Calculated properties

- AlAs, V<sub>As</sub>–H<sub>i</sub>, net charge -2 e: r²SCAN (remark: such values missed their lab check; one k-point can split like atoms by about 0.3 eV) ΔE<sub>B</sub>(As 3d) relative to the perfect crystal (initial state, mean of 2 atoms 2.9 Å from the defect centre) -0.91 eV, As 3d E<sub>B</sub>(defective) − E<sub>B</sub>(pristine) in the initial-state picture for an atom 3.3 Å from the defect centre -0.84 eV, ΔE<sub>B</sub>(As 3d) relative to the perfect crystal (initial state, mean of 2 atoms 4.1 Å from the defect centre) -0.56 eV, ΔE<sub>B</sub>(As 3d) relative to the perfect crystal (initial state, mean of 2 atoms 4.4 Å from the defect centre) -0.74 eV, average initial-state As 3d core-level shift (CLS, binding-energy scale) from pristine bulk for 2 atoms in the shell 4.7 Å from the defect center, lower in value of the shell's 2 environments -0.49 eV, initial-state As 3d core-level shift (CLS, binding-energy scale) from pristine bulk for one atom in the shell 4.7 Å from the defect center, higher in value of the shell's 2 site classes -0.36 eV
- rutile GeO2 in P42/mnm, Tc on Ge's site, net spin 2 μB at charge +1 and 3 μB at charge 0: DD-r²SCAN (remark: such barriers missed their lab check, and real ones can be far lower) classical barrier for electron capture at charge state +1 (configuration-coordinate diagram) 1.46 eV, Marcus-theory energy barrier to electron capture, initial charge +1 1.68 eV, hole capture barrier E<sub>b</sub> (classical, CCD, initial charge state q = 0) 0.17 eV, Marcus barrier for hole capture in charge state 0 0.12 eV
- oxidation of GeH<sub>2</sub>(OH)–SnH<sub>3</sub> (GeSn model cluster) at the Ge–Sn bond by CH3COOOH(aq), extra explicit H2O: 3, etchant: 1 mol/L, mechanism: one-step oxidation: ωB97M-V/SMD//B3LYP-D4 (remark: this method missed its lab check) log10(k<sub>Eyring</sub>/s⁻¹) per bond at 25 °C with 1 mol/L etchant -7.2, Eyring log(k<sub>2</sub>/M⁻¹ s⁻¹) per bond at 25 °C and infinite dilution -7.2
- AlN, Ca<sub>Al</sub>–Ca<sub>Al</sub>, ground-state configuration in each charge state: HSE06 (remark: not checked against measurements) formation energy relative to the unstrained crystal at -1.5% hydrostatic volume strain, charge -1, Fermi energy at the valence band edge 494 meV, formation energy relative to the unstrained crystal at +1.5% hydrostatic volume strain, charge -1, Fermi energy at the valence band edge -487 meV, change in defect formation energy at -2% biaxial strain in the (001) plane for charge state -1, with the Fermi level at the VBM 1351 meV, change in defect formation energy at +2% biaxial strain in the (001) plane for charge state -1, with the Fermi level at the VBM -1439 meV, E<sub>form</sub>(ε = -1%) − E<sub>form</sub>(ε = 0), uniaxial σ ∥ [100], q = -1, E<sub>F</sub> = E<sub>V</sub>, lowest-energy orientation 240 meV, E<sub>form</sub>(ε = +1%) − E<sub>form</sub>(ε = 0), uniaxial σ ∥ [100], q = -1, E<sub>F</sub> = E<sub>V</sub>, lowest-energy orientation -267 meV
- free-standing (-111) slab of monoclinic (P21/c) Hf<sub>0.5</sub>Zr<sub>0.5</sub>O<sub>2</sub> with 6 cation layers, Hf and Zr on alternating cation planes, unpassivated surfaces, 2 Sc_Hf and 1 V_O per 44 Å² supercell, dopants in the next-to-outermost cation layer: r²SCAN+rVV10 (remark: this method missed its lab check; includes a move of the O vacancy to the surface) E<sub>seg</sub> relative to the middle of the film (negative means favorable) -0.368 eV per Sc
- hexagonal HfB<sub>2</sub> in P6/mmm, Pt<sub>B</sub>, element-rich limits at μ<sub>i</sub> = μ<sub>i</sub>(pure element) or where a vacancy formation energy reaches zero, other compounds neglected: PBEsol on r²SCAN geometries (remark: not checked against measurements; may not be converged with the cell's size) heat of solution of bulk platinum at the Hf-rich limit 2.50 eV, heat of solution of bulk platinum at the B-rich limit 4.12 eV
- Cl-terminated Si<sub>0.5</sub>Ge<sub>0.5</sub>(100)-(2×1) with one Cl per dimer atom, etch step (*Ge)GeCl3 → *GeCl + GeCl2(g) (GeCl2 leaving; once the site has reacted with 2 HCl), the Ge whose bonds of 2.15 Å and 2.49 Å are severed, initially bonded to Cl (2.15, 2.15, 2.16 Å) and Ge (2.49 Å), simulation cell of 1.22 nm²: r²SCAN+rVV10 (remark: this method missed its lab check on barriers; includes the strain of a crowded layer; one random arrangement of the alloy) activation energy 1.00 eV
- alpha-Al<sub>2</sub>O<sub>3</sub>, C<sub>i</sub>, q = -2, without phonon-carrier scattering, orientational average: PBEsol (partly with r²SCAN force constants) + T-matrix and Boltzmann transport (remark: the same calculation in r2SCAN missed its lab check on dopants that give free carriers; the defect's scattering is probably a little low) defect concentration for a 10% reduction in lattice thermal conductivity at room temperature 2.2e+19 per cm³, defect concentration for a 50% reduction in lattice thermal conductivity at room temperature 3.1e+20 per cm³
- hexagonal AlV<sub>2</sub>C in P6<sub>3</sub>/mmc, Rh<sub>i</sub>: r²SCAN (remark: not checked against measurements) dissolution energy of Rh, referenced to bulk Rh 2.07 eV
- SiH(CH<sub>3</sub>)<sub>3</sub> on Br-precovered Mo(110) (5.3 Br/nm²), A = 1.12 nm²: optB88-vdW//rev-vdW-DF2 (remark: the same calculation in rev-vdW-DF2 missed its lab check on clean surfaces; the layer rearranges into a higher form than its reference, and a lower one may exist) energy of adsorption (negative = exothermic) -0.56 eV
- H at an interstitial site in a-In<sub>2</sub>O<sub>3</sub>, E<sub>F</sub> at CBM, ½H<sub>2</sub> as reference state, 180-atom structure no. 7: HSE06 (relaxed in HSE06) (remark: a learned potential made the glass; not checked against measurements) formation energy of the energetically most favourable site, charge +1 -1.51 eV
- Si(100)-(2×1), with one H on each dimer atom, etch step I(g) → I (on its neighbour Si), with the surface's Si-Si (the named bond) parted, and Si-H formed (the first reaction of I• near the Si-Si dimer bond of (*Si)2(*SiH)SiI), 1.18 nm² cell: RPBE//r²SCAN+rVV10 (remark: not checked against measurements; the gas has taken charge in one state, which semilocal DFT tends to put too low; without the halogen atom's spin-orbit coupling) energy of adsorption before the reaction step (negative if bound) -0.05 eV
- GaN, Bi<sub>Ga</sub>, [defect] = 1×10²⁰ cm⁻³, q = +2, ignoring scattering from mobile carriers: r²SCAN + T-matrix and Boltzmann transport (remark: this method missed its lab check on dopants that give free carriers) average defect scattering rate of 1 THz phonons from mass contrast alone 0.21 ns⁻¹, average defect scattering rate of 1.5 THz phonons from mass contrast alone 1.4 ns⁻¹, average defect scattering rate of 2 THz phonons from mass contrast alone 6.7 ns⁻¹, average defect scattering rate of 3 THz phonons from mass contrast alone 140 ns⁻¹, average defect scattering rate of 4 THz phonons from mass contrast alone 69 ns⁻¹, average defect scattering rate of 6 THz phonons from mass contrast alone 34 ns⁻¹
- isolated W adatom on Cu(111) under 3% biaxial compressive strain: r²SCAN+rVV10 shortest distance to an Cu atom at the most stable adsorption site 2.45 Å, height h at the preferred adsorption site, above the top atom of the clean surface 1.96 Å, net Bader charge at the lowest-energy adsorption site 0.30 e, adatom spin moment magnitude (Hirshfeld) at the preferred adsorption site 3.76 μ_B
- O vacancy near the amorphous La<sub>2</sub>O<sub>3</sub>/amorphous SiO<sub>2</sub> interface, d = 0.8 Å from interface 2 into a-La<sub>2</sub>O<sub>3</sub>, first shell 3 La / 1 Si, E<sub>F</sub> = E<sub>V</sub> (a-La<sub>2</sub>O<sub>3</sub>), μ ref. O<sub>2</sub> molecule: HSE06 (remark: one site in one model; a nearby site is lower; a lower state of another sort isn't counted; a lower structure may be missing; not checked against measurements) defect formation energy in charge state +2 1.80 eV
- a-Ga<sub>2</sub>O<sub>3</sub>, O atom (bonded to 3 Ga; 2.42 Å from the defect) at an O vacancy (charge +2; the missing O was bonded to 3 Ga; nearest metals Ga at 2.1 Å, Ga at 2.1 Å, Ga at 2.2 Å, Ga at 3.1 Å and Ga at 3.1 Å): LAK on r²SCAN geometries (remark: such values missed their lab check; a learned potential made the glass; the sign means little, as η is near 1) NQCC C_Q for ¹⁷O 4.80 MHz